Computed values

formula & symmetry & theory & result \\
\hline
K3Ga2As2 & Immm & r²SCAN+rVV10 & D(EF) 0.27 per eV per atom \\
Sc2GaAs & Cmcm & r²SCAN & gallium electric field gradient (Vzz) -3.68 ×10²¹ V/m²; ηQ(Ga) 0.41; Ga quadrupolar coupling magnitude 15.2 MHz; highest Ga NQR frequency 7.83 MHz; arsenic electric field gradient (Vzz) -4.12 ×10²¹ V/m²; ηQ(As) 0.15 \\
Sr8NiAu2 & C2/m & r²SCAN & ħω_p 2.05 eV; r.m.s. Fermi speed 3.16 ×10⁵ m/s; figure of merit ρ0λ 39.9 ×10⁻¹⁶ Ω m²; min. plasma freq. 1.72 eV; largest principal plasma frequency 2.35 eV; resistivity–mean free path product along the best axis 31.6 ×10⁻¹⁶ Ω m² \\
Mg4Ni & I4/m & r²SCAN & D(EF) 0.33 per eV per atom \\
Zr2Pt4Al3 & Cmce & r²SCAN & D(EF) 0.50 per eV per atom \\
Sr2Zn3AlGe4 & P-4m2 & r²SCAN & ΔEf -0.41 eV/atom \\
PdPt14Sb & Cmmm & r²SCAN & Fermi-level DOS projected onto Pd 4d orbitals (per eV per Pd atom) 0.89; Fermi-level DOS projected onto Pt 5d orbitals (per eV per Pt atom) 1.03; Fermi-level DOS projected onto Sb 5s orbitals (per eV per Sb atom) 0.10; Fermi-level DOS projected onto Sb 5p orbitals (per eV per Sb atom) 0.19 \\
MnRu & Pm-3m & r²SCAN & dip position in the reflection spectrum 520 nm; R at the reflectance dip 52 % \\
RbCu2ThCl8 & P-1 & r²SCAN+rVV10 & distance between the nearest copper and chlorine atoms 2.23 Å; distance between the nearest thorium and chlorine atoms 2.63 Å; distance between the nearest rubidium and chlorine atoms 3.35 Å \\
HfTi4Ru5 & P4/mmm & r²SCAN & shear modulus G 113 GPa; Young's modulus 291 GPa; Poisson's ratio ν 0.28; calculated density 9.75 g/cm^3; bulk modulus (K) 224 GPa; Ranganathan–Ostoja-Starzewski anisotropy index 0.42 \\
LiNp2Cl11 & Ibam & r²SCAN+rVV10 & cell volume per atom 32.9 Å^3/atom \\
KCaBr2Cl & Cmcm & r²SCAN+rVV10 & computed energy band gap 5.10 eV \\
Sr2Pd & C2/m & r²SCAN+rVV10 & average QTAIM atomic volume of Sr 31.8 Å3; average QTAIM atomic volume of Pd 43.4 Å3 \\
AgInSn & P1 & r²SCAN & maximum ρλ over the transport axes 20.3 ×10⁻¹⁶ Ω m² \\
Cu6Ge5 & C2/c & r²SCAN & Cu 3d PDOS per atom integrated over occupied states 9.7; Cu 3d-band center vs. EF (occupied states) -3.78 eV; Ge 4s PDOS per atom integrated over occupied states 1.6; Ge 4s-band center vs. EF (occupied states) -8.51 eV; Ge 4p PDOS per atom integrated over occupied states 2.9; Ge 4p-band center vs. EF (occupied states) -3.69 eV \\
FeCo3 & I4/mmm & r²SCAN & unscreened free-electron (Drude) plasma energy 7.18 eV; lowest bare plasma energy over all polarisations 6.91 eV; first (lowest) plasmon energy 12.10 eV; plasmonic quality factor −ε1/ε2 at 633 nm 0.31; αs (opaque sample) 32 %; luminous transmittance T_lum for a 10 nm thin film 20 % \\